Relaxed structures from a DFT study of Sb on Ge's site next to interstitial F in Ge (Fd-3m)

They can include metastable forms and reference structures, such as a clean host or a free molecule. Learned potentials proposed many of the starting structures, and made any amorphous part.

A periodic cell (FGe255Sb), relaxed in HSE06:
257
Lattice="-11.372 11.372 11.372 11.372 -11.372 11.372 11.372 11.372 -11.372" pbc="T T T"
Ge 8.528 8.53 -8.53
Ge 7.107 7.108 -7.108
Ge 12.793 7.116 -7.116
Ge 9.952 9.952 -7.108
Ge 7.132 12.802 -7.087
Ge 8.528 5.687 -5.687
Ge 14.208 5.697 -5.697
Ge 5.687 8.523 -5.679
Ge 11.371 8.53 -5.688
Ge 8.542 11.372 -5.673
Ge 5.688 14.218 -5.681
Ge 7.104 4.267 -4.267
Ge 12.793 4.277 -4.277
Ge 18.475 4.261 -4.261
Ge 4.262 7.104 -4.26
Ge 9.945 7.114 -4.266
Ge 7.106 9.953 -4.263
Ge 4.266 12.796 -4.261
Ge 14.237 2.863 -2.863
Ge 11.37 5.693 -2.854
Ge 2.842 2.84 -2.84
Ge 8.524 2.846 -2.846
Ge 5.684 5.685 -2.841
Ge 2.844 8.529 -2.841
Ge 8.525 8.533 -2.843
Ge 5.685 11.373 -2.841
Ge 2.843 14.215 -2.841
Ge 8.527 14.213 -2.842
Ge 5.683 17.057 -2.842
Ge 12.667 1.52 -1.519
Ge 1.419 1.421 -1.421
Ge 7.104 1.424 -1.424
F 15.597 1.383 -1.381
Ge 18.51 1.423 -1.422
Ge 4.262 4.263 -1.421
Ge 9.93 4.29 -1.429
Ge 15.637 4.296 -1.422
Ge 1.423 7.11 -1.42
Ge 7.099 7.116 -1.422
Ge 12.785 7.114 -1.425
Ge 4.262 9.953 -1.421
Ge 9.948 9.953 -1.421
Ge 1.424 12.792 -1.421
Ge 7.106 12.793 -1.42
Ge 4.264 15.636 -1.42
Ge 1.423 18.477 -1.421
Ge 2.841 0.002 -0.002
Ge 8.519 -0.001 0.001
Sb 14.246 0.032 -0.031
Ge 19.921 0.003 -0.003
Ge 0 2.845 0
Ge 5.684 2.843 -0.001
Ge 11.325 2.874 0.015
Ge 17.077 2.863 -0.022
Ge 2.842 5.685 -0.001
Ge 8.516 5.699 0.001
Ge 14.217 5.707 -0.003
Ge 0.005 8.535 0.001
Ge 5.681 8.533 0.001
Ge 11.369 8.533 -0.001
Ge 2.844 11.374 0.001
Ge 8.527 11.373 0
Ge 0.004 14.211 0.001
Ge 5.682 14.212 0
Ge 2.843 17.057 0
Ge 0.003 19.898 -0.001
Ge 1.42 -1.418 1.418
Ge 7.102 -1.424 1.424
Ge 18.487 -1.415 1.415
Ge -1.416 1.425 1.429
Ge 4.263 1.42 1.419
Ge 9.934 1.419 1.429
Ge 1.421 4.265 1.422
Ge 7.105 4.264 1.419
Ge 12.799 4.273 1.415
Ge -1.414 7.116 1.421
Ge 4.263 7.106 1.419
Ge 9.95 7.109 1.42
Ge 1.424 9.954 1.422
Ge 7.107 9.951 1.421
Ge 4.263 12.793 1.423
Ge 1.421 15.637 1.421
Ge 7.101 15.63 1.423
Ge -1.42 18.48 1.42
Ge 12.722 -1.492 1.493
Ge 15.734 1.52 1.548
Ge 2.842 -2.837 2.837
Ge 8.523 -2.845 2.846
Ge 0.003 0.001 2.846
Ge 5.683 0.001 2.843
Ge 2.841 2.839 2.839
Ge 8.521 2.845 2.849
Ge -2.837 2.854 2.845
Ge 0.001 5.688 2.843
Ge 5.685 5.683 2.839
Ge 11.373 5.686 2.842
Ge -2.842 8.53 2.843
Ge 2.844 8.527 2.839
Ge 8.53 8.529 2.842
Ge -0.003 11.374 2.839
Ge 5.687 11.372 2.843
Ge 2.842 14.217 2.843
Ge -0.001 17.06 2.842
Ge 14.217 -2.869 2.869
Ge 11.345 0.003 2.869
Ge 17.089 -0.015 2.89
Ge 14.199 2.875 2.89
Ge 7.104 -4.267 4.267
Ge 12.789 -4.282 4.282
Ge 4.263 -1.42 4.262
Ge 9.932 -1.425 4.282
Ge 15.633 -1.429 4.28
Ge 1.424 1.421 4.267
Ge 7.102 1.42 4.268
Ge 12.786 1.419 4.28
Ge -1.415 4.266 4.27
Ge 4.265 4.257 4.256
Ge 9.95 4.265 4.264
Ge 15.644 4.29 4.285
Ge -4.264 7.114 4.27
Ge 1.422 7.108 4.263
Ge 7.108 7.103 4.258
Ge 12.794 7.109 4.264
Ge 4.267 9.943 4.258
Ge -1.422 9.952 4.263
Ge 9.958 9.951 4.256
Ge 1.413 12.797 4.258
Ge 7.114 12.792 4.26
Ge -1.427 15.638 4.258
Ge 4.262 15.644 4.26
Ge 8.525 -5.69 5.69
Ge 14.215 -5.697 5.697
Ge 5.683 -2.84 5.683
Ge 11.369 -2.846 5.691
Ge 2.843 0 5.687
Ge 8.517 0.001 5.697
Ge 14.214 -0.001 5.696
Ge 0.003 2.843 5.689
Ge 5.683 2.842 5.687
Ge 11.365 2.845 5.693
Ge -2.842 5.688 5.686
Ge 2.842 5.674 5.673
Ge 8.53 5.686 5.685
Ge 14.214 5.7 5.698
Ge -5.687 8.533 5.689
Ge 0.001 8.531 5.686
Ge 5.696 8.528 5.679
Ge 11.372 8.529 5.684
Ge -2.856 11.372 5.673
Ge 2.845 11.375 5.665
Ge 8.539 11.366 5.675
Ge -5.688 14.213 5.687
Ge -0.002 14.226 5.679
Ge 5.688 14.218 5.67
Ge 12.791 -7.114 7.114
Ge 4.262 -4.26 7.1
Ge 9.947 -4.267 7.11
Ge 1.421 -1.421 7.107
Ge 7.1 -1.423 7.114
Ge 12.79 -1.424 7.112
Ge -1.414 1.423 7.116
Ge 4.264 1.42 7.109
Ge 9.946 1.42 7.112
Ge -4.263 4.267 7.111
Ge 1.424 4.263 7.108
Ge 7.109 4.262 7.105
Ge 12.796 4.264 7.109
Ge -7.107 7.116 7.116
Ge -1.421 7.108 7.107
Ge 4.272 7.088 7.082
Ge 9.956 7.103 7.106
Ge -4.267 9.953 7.108
Ge 1.427 9.957 7.1
Ge 7.119 9.951 7.096
Ge -7.11 12.793 7.109
Ge -1.442 12.801 7.082
Ge 4.265 12.795 7.077
Ge 8.545 -8.526 8.526
Ge 5.688 -5.67 8.526
Ge 11.374 -5.683 8.531
Ge 2.842 -2.843 8.527
Ge 8.531 -2.84 8.531
Ge 0.004 -0.001 8.533
Ge 5.682 -0.001 8.532
Ge 11.372 0.001 8.531
Ge 2.843 2.841 8.529
Ge 8.527 2.842 8.531
Ge -0.007 5.679 8.527
Ge 5.688 5.682 8.526
Ge 11.375 5.683 8.529
Ge -8.531 8.533 8.533
Ge -2.851 8.523 8.527
Ge 2.827 8.483 8.498
Ge 8.535 8.528 8.518
Ge -5.688 11.373 8.529
Ge -0.047 11.357 8.498
Ge 5.705 11.395 8.509
Ge 4.266 4.261 9.948
Ge 9.958 4.257 9.949
Ge 7.132 7.088 9.943
Ge 4.362 9.825 9.853
Ge 9.956 9.943 9.947
Ge 9.954 -7.1 9.952
Ge 7.114 -4.26 9.952
Ge 4.263 -1.423 9.951
Ge 9.952 -1.42 9.952
Ge 1.424 1.421 9.952
Ge 7.106 1.42 9.951
Ge -1.426 4.26 9.952
Ge -4.27 7.104 9.952
Ge 1.414 7.092 9.954
Ge -1.438 9.943 9.954
Ge -7.109 9.953 9.952
Ge 8.539 -5.675 11.378
Ge 5.687 -2.842 11.372
Ge 2.844 -0.001 11.37
Ge 8.527 0 11.371
Ge 0 2.841 11.371
Ge 5.685 2.841 11.371
Ge -2.855 5.675 11.371
Ge 2.842 5.677 11.373
Ge 8.542 5.674 11.372
Ge -5.689 8.529 11.371
Ge -0.027 8.503 11.37
Ge 5.717 8.483 11.387
Ge 7.119 -7.095 12.793
Ge 4.267 -4.258 12.801
Ge 1.424 -1.422 12.79
Ge 7.107 -1.421 12.793
Ge -1.42 1.42 12.792
Ge 4.262 1.421 12.791
Ge 9.948 1.421 12.791
Ge 1.418 4.26 12.796
Ge 7.106 4.263 12.791
Ge -7.109 7.11 12.792
Ge -1.44 7.09 12.798
Ge 4.261 7.092 12.801
Ge 5.697 -5.679 14.217
Ge 2.844 -2.839 14.218
Ge 0.005 -0.001 14.209
Ge 5.681 -0.001 14.211
Ge -2.841 2.841 14.212
Ge 2.844 2.841 14.215
Ge 8.525 2.843 14.211
Ge -5.689 5.689 14.212
Ge -0.003 5.681 14.218
Ge 5.687 5.679 14.221
Ge 4.264 -1.419 15.639
Ge 1.423 1.42 15.634
Ge 7.099 1.423 15.628
Ge -1.425 4.262 15.639
Ge 4.262 4.26 15.64
Ge 2.842 0.001 17.059
Ge 0.002 2.841 17.055
Ge 1.421 -1.421 18.479
Ge -1.418 1.42 18.472
Ge 0 0 19.899

A periodic cell (FGe255Sb), relaxed in r2SCAN:
257
Lattice="-11.3521 11.3521 11.3521 11.3521 -11.3521 11.3521 11.3521 11.3521 -11.3521" pbc="T T T"
Ge 8.513 8.516 -8.515
Ge 7.095 7.096 -7.096
Ge 12.771 7.105 -7.104
Ge 9.934 9.934 -7.095
Ge 7.121 12.779 -7.073
Ge 8.513 5.678 -5.677
Ge 14.183 5.688 -5.688
Ge 5.677 8.508 -5.668
Ge 11.351 8.516 -5.678
Ge 8.528 11.352 -5.662
Ge 5.678 14.193 -5.671
Ge 7.091 4.26 -4.259
Ge 12.769 4.272 -4.272
Ge 18.443 4.253 -4.253
Ge 4.255 7.092 -4.252
Ge 9.927 7.102 -4.258
Ge 7.094 9.936 -4.255
Ge 4.259 12.773 -4.254
Ge 14.209 2.861 -2.861
Ge 2.837 2.834 -2.834
Ge 8.508 2.841 -2.841
Ge 5.674 5.675 -2.835
Ge 11.349 5.684 -2.849
Ge 2.839 8.514 -2.835
Ge 8.51 8.518 -2.837
Ge 5.675 11.353 -2.836
Ge 2.838 14.19 -2.836
Ge 8.513 14.188 -2.837
Ge 5.673 17.027 -2.837
Ge 12.639 1.52 -1.52
Ge 1.417 1.418 -1.418
Ge 7.091 1.421 -1.421
F 15.564 1.375 -1.374
Ge 18.478 1.42 -1.42
Ge 4.255 4.256 -1.419
Ge 9.911 4.284 -1.427
Ge 15.609 4.288 -1.42
Ge 1.42 7.097 -1.418
Ge 7.086 7.104 -1.42
Ge 12.763 7.101 -1.422
Ge 4.255 9.936 -1.418
Ge 9.93 9.936 -1.418
Ge 1.421 12.77 -1.418
Ge 7.093 12.771 -1.417
Ge 4.256 15.608 -1.417
Ge 1.421 18.445 -1.418
Ge 2.836 0.002 -0.001
Ge 8.504 -0.001 0.001
Sb 14.223 0.033 -0.033
Ge 19.886 0.003 -0.003
Ge 0 2.84 0
Ge 5.674 2.838 0
Ge 11.303 2.871 0.015
Ge 17.051 2.861 -0.019
Ge 2.837 5.675 0
Ge 8.5 5.69 0.001
Ge 14.193 5.697 -0.003
Ge 0.006 8.52 0.001
Ge 5.671 8.519 0.001
Ge 11.349 8.518 -0.001
Ge 2.839 11.354 0.001
Ge 8.513 11.353 0
Ge 0.004 14.186 0.001
Ge 5.672 14.187 0.001
Ge 2.838 17.027 0
Ge 0.003 19.864 -0.001
Ge 1.418 -1.416 1.416
Ge 7.09 -1.422 1.422
Ge 18.454 -1.412 1.413
Ge -1.413 1.422 1.427
Ge 4.256 1.418 1.416
Ge 9.917 1.416 1.427
Ge 1.419 4.258 1.419
Ge 7.093 4.256 1.416
Ge 12.777 4.265 1.413
Ge -1.41 7.105 1.419
Ge 4.256 7.093 1.416
Ge 9.933 7.097 1.418
Ge 1.422 9.936 1.42
Ge 7.095 9.933 1.419
Ge 4.256 12.77 1.421
Ge 1.418 15.61 1.419
Ge 7.088 15.602 1.421
Ge -1.418 18.448 1.418
Ge 12.696 -1.493 1.493
Ge 15.71 1.52 1.551
Ge 2.837 -2.832 2.832
Ge 8.508 -2.841 2.841
Ge 0.003 0.002 2.841
Ge 5.673 0.001 2.838
Ge -2.831 2.849 2.841
Ge 2.837 2.834 2.834
Ge 8.506 2.84 2.845
Ge 0.001 5.678 2.838
Ge 5.675 5.673 2.834
Ge 11.353 5.676 2.837
Ge -2.836 8.516 2.838
Ge 2.839 8.512 2.835
Ge 8.516 8.514 2.837
Ge -0.003 11.354 2.835
Ge 5.678 11.352 2.838
Ge 2.837 14.192 2.838
Ge -0.001 17.03 2.837
Ge 14.191 -2.865 2.866
Ge 11.324 0.002 2.866
Ge 17.06 -0.015 2.887
Ge 14.175 2.871 2.887
Ge 4.257 4.248 4.248
Ge 9.942 9.933 4.248
Ge 7.092 -4.26 4.26
Ge 12.767 -4.276 4.276
Ge 4.255 -1.417 4.255
Ge 9.913 -1.423 4.276
Ge 15.605 -1.426 4.273
Ge 1.421 1.419 4.259
Ge 7.09 1.418 4.261
Ge 12.763 1.416 4.273
Ge -1.412 4.259 4.263
Ge 9.933 4.257 4.256
Ge 15.617 4.284 4.279
Ge -4.256 7.102 4.263
Ge 1.42 7.096 4.256
Ge 7.096 7.09 4.25
Ge 12.772 7.097 4.257
Ge -1.419 9.934 4.256
Ge 4.26 9.926 4.251
Ge 1.411 12.775 4.251
Ge 7.102 12.77 4.253
Ge -1.425 15.611 4.25
Ge 4.255 15.616 4.253
Ge 8.509 -5.68 5.68
Ge 14.19 -5.688 5.689
Ge 5.673 -2.835 5.674
Ge 11.349 -2.841 5.682
Ge 2.838 0 5.677
Ge 8.501 0.001 5.689
Ge 14.189 -0.001 5.686
Ge 0.004 2.838 5.68
Ge 5.673 2.837 5.677
Ge 11.345 2.84 5.684
Ge -2.837 5.678 5.676
Ge 2.837 5.663 5.662
Ge 8.515 5.676 5.675
Ge 14.189 5.69 5.69
Ge -5.677 8.518 5.68
Ge 0.001 8.516 5.677
Ge 5.687 8.512 5.669
Ge 11.353 8.514 5.674
Ge 8.526 11.346 5.664
Ge -2.852 11.352 5.662
Ge 2.84 11.355 5.656
Ge -5.678 14.188 5.677
Ge -0.003 14.201 5.669
Ge 5.678 14.193 5.66
Ge 12.769 -7.102 7.102
Ge 4.255 -4.253 7.088
Ge 9.93 -4.26 7.098
Ge 1.418 -1.419 7.095
Ge 7.088 -1.421 7.102
Ge 12.768 -1.422 7.1
Ge -1.411 1.42 7.104
Ge 4.256 1.418 7.096
Ge 9.929 1.418 7.1
Ge -4.255 4.26 7.099
Ge 1.421 4.255 7.096
Ge 7.097 4.254 7.093
Ge 12.773 4.256 7.097
Ge -7.095 7.104 7.104
Ge -1.419 7.096 7.095
Ge 4.265 7.073 7.068
Ge 9.94 7.09 7.094
Ge -4.259 9.936 7.096
Ge 1.425 9.94 7.088
Ge 7.11 9.931 7.08
Ge -7.097 12.771 7.096
Ge -1.441 12.779 7.068
Ge 4.257 12.772 7.064
Ge 8.53 -8.512 8.512
Ge 5.678 -5.66 8.512
Ge 11.355 -5.673 8.516
Ge 2.837 -2.838 8.512
Ge 8.516 -2.835 8.516
Ge 0.004 -0.001 8.519
Ge 5.672 0 8.518
Ge 11.352 0.001 8.517
Ge 2.838 2.836 8.515
Ge 8.513 2.837 8.517
Ge -0.007 5.669 8.513
Ge 5.679 5.671 8.511
Ge 11.356 5.673 8.515
Ge -8.516 8.519 8.519
Ge -2.846 8.508 8.513
Ge 2.823 8.465 8.482
Ge 8.521 8.512 8.503
Ge -0.049 11.338 8.482
Ge -5.678 11.353 8.515
Ge 5.699 11.371 8.491
Ge 4.358 9.801 9.832
Ge 9.937 -7.088 9.935
Ge 7.102 -4.253 9.935
Ge 4.256 -1.421 9.934
Ge 9.935 -1.417 9.934
Ge 1.421 1.418 9.935
Ge 7.093 1.418 9.934
Ge 9.942 4.248 9.932
Ge -1.423 4.252 9.935
Ge 4.259 4.254 9.931
Ge -4.262 7.091 9.935
Ge 1.411 7.079 9.937
Ge 7.121 7.073 9.925
Ge -7.096 9.936 9.935
Ge -1.435 9.926 9.937
Ge 9.939 9.926 9.93
Ge 8.526 -5.664 11.359
Ge 5.678 -2.838 11.352
Ge 2.839 -0.001 11.351
Ge 8.513 0 11.352
Ge 0 2.836 11.351
Ge 5.675 2.836 11.352
Ge -2.851 5.664 11.352
Ge 2.837 5.666 11.353
Ge 8.528 5.663 11.353
Ge -5.679 8.514 11.351
Ge -0.028 8.487 11.351
Ge 5.708 8.465 11.367
Ge 7.11 -7.08 12.773
Ge 4.26 -4.251 12.779
Ge 1.422 -1.419 12.768
Ge 7.095 -1.419 12.771
Ge -1.417 1.418 12.769
Ge 4.255 1.418 12.769
Ge 9.93 1.419 12.769
Ge 1.416 4.252 12.774
Ge 7.094 4.255 12.768
Ge -7.097 7.097 12.769
Ge -1.439 7.076 12.775
Ge 4.253 7.079 12.779
Ge 5.687 -5.668 14.193
Ge 2.839 -2.834 14.193
Ge 0.006 0 14.184
Ge 5.671 -0.001 14.186
Ge -2.836 2.836 14.187
Ge 2.839 2.836 14.19
Ge 8.51 2.838 14.186
Ge -5.679 5.679 14.187
Ge -0.003 5.671 14.193
Ge 5.677 5.669 14.197
Ge 4.256 -1.416 15.612
Ge 1.42 1.418 15.607
Ge 7.086 1.42 15.6
Ge -1.422 4.254 15.612
Ge 4.255 4.252 15.613
Ge 2.837 0.001 17.029
Ge 0.003 2.836 17.026
Ge 1.419 -1.419 18.447
Ge -1.415 1.417 18.44
Ge 0 0 19.864
